Computed values

With r²SCAN, we obtain for Cu with Ge in solid solution (750 K) a free energy of segregation to grain boundaries of -0.381 eV, a segregation energy at the deepest site of -0.565 eV and a volume added per dissolved atom of 3.679 Å³.
Calculations on P-31m SrSb2O6(10-12) on P2/c YTaO4(001) with r2SCAN+rVV10 yield a work of separation of 1.42 J/m², a shortest distance across of 1.89 Å and an interface dipole of -0.82 eV.
With r²SCAN, we obtain for the interface between crystalline IrNb and a-HfO2, with 7 interfacial O atoms per nm² (remark: a learned potential made the glass) a work function of the parted electrode of 5.116 eV and a unrelaxed work of separation of 3.390 J/m².
With a dielectric-dependent hybrid + spin-orbit coupling, we obtain for β-AlGaO3/β-Al0.25Ga1.75O3 on β-Al0.25Ga1.75O3(−201) (remark: this method failed a lab check: barrier for holes) a hole barrier from the first layer into the second of -0.126 eV.